{"formula": "alpha-lead(II) orthovanadate", "sg": "C2", "xc": "DFT-HSE06", "computed band gap [eV]": 4.04}